We ran DFT-r2SCAN on Ba6Bi3O2 [I4/mmm] and found that its N(E) within ~0.4 eV of EF is 0.688 states/eV per atom, its arithmetic mean of the Voigt and Reuss shear moduli is 14.06 GPa, its modulus of elasticity (Hill average) is 36.83 GPa, its elastic stiffness constant C11 is 45.59 GPa, its elastic stiffness constant C12 is 30.12 GPa and its elastic stiffness constant C13 is 20.85 GPa.

When La6BiSe8 [Fm-3m] is calculated with DFT (LDA), the N(E) within ~0.4 eV of EF is 0.476 states/eV per atom.

We ran DFT (LDA) on Ta3MoSe6Te2 [Pmm2] and found that its N(E) within ~0.4 eV of EF is 0.653 states/eV per atom.

We ran DFT-PBEsol on Zr10NbW [P-1] and found that its N(E) within ~0.4 eV of EF is 1.418 states/eV per atom, its arithmetic mean of the Voigt and Reuss shear moduli is 31.93 GPa, its modulus of elasticity (Hill average) is 86.64 GPa, its ν (Hill average) is 0.357, its speed of sound (longitudinal, polycrystalline) is 4.286 km/s and its aggregate shear-wave velocity VS is 2.023 km/s.

We ran r2SCAN+rVV10 on C18H10Cl2P2O4 [P2_1/c] and found that its N(E) within ~0.4 eV of EF is 0.073 states/eV per atom.

When In5AlN3As3 [P3m1] (on the lattice of In5AlN3P3) is calculated with MS-B86bl, the N(E) within ~0.4 eV of EF is 0.080 states/eV per atom.

We ran DFT-r2SCAN on HfMo2SnS8 [P2/m] (at 4 GPa) and found that its N(E) within ~0.4 eV of EF is 0.282 states/eV per atom.

We ran PBEsol+SOC on Ni5Al6 [Immm] and found that its N(E) within ~0.4 eV of EF is 0.402 states/eV per atom.

We ran DFT-PBEsol on V3Se [I-42m] (+4.5% uniaxial strain along [001]) and found that its N(E) within ~0.4 eV of EF is 0.953 states/eV per atom, its total energy per atom referenced to zero strain is 16.52 meV/atom and its uniaxial stress σ (positive in tension) is 8.403 GPa.

When NbSn2 [Fddd] is calculated with DFT-HSE06, the N(E) within ~0.4 eV of EF is 0.409 states/eV per atom.

We ran DFT-PBEsol on Gd2Cu2S5 [P4_2/m] and found that its N(E) within ~0.4 eV of EF is 0.323 states/eV per atom, its spin polarization ratio near the Fermi energy is -5.48 %, its arithmetic mean of the Voigt and Reuss shear moduli is 14.22 GPa, its modulus of elasticity (Hill average) is 40.26 GPa, its elastic stiffness constant C11 is 106.8 GPa and its elastic stiffness constant C12 is 63.16 GPa.

We ran MS-PBEl on Ti3ZrIn2C2 [P-3m1] and found that its N(E) within ~0.4 eV of EF is 0.355 states/eV per atom.

We ran GFN1-xTB (tight binding) on Ge5Si10C [P3m1] (+2% biaxial strain in the (0001) plane) and found that its N(E) within ~0.4 eV of EF is 0.170 states/eV per atom, its total energy per atom referenced to zero strain is 9.778 meV/atom and its ⟨σ∥⟩ (tension positive) is 3.453 GPa.

We ran DFT-PBEsol on Ti2Nb2CoAl7 [Imm2] and found that its N(E) within ~0.4 eV of EF is 0.623 states/eV per atom, its spin polarization ratio near the Fermi energy is -1.44 % and its largest local magnetic moment (spin contribution) is 0.565 μ_B.

We ran r2SCAN+D3(BJ) on Ti3VC2P2 [P-3m1] (+3.6% uniaxial strain along [0001], other dimensions held) and found that its N(E) within ~0.4 eV of EF is 0.447 states/eV per atom, its total energy per atom referenced to zero strain is 18.71 meV/atom and its uniaxial stress σ (positive in tension) is 13.28 GPa.

When HfVCo2B6 [C2/m] is calculated with DFT-PBEsol, the N(E) within ~0.4 eV of EF is 0.318 states/eV per atom.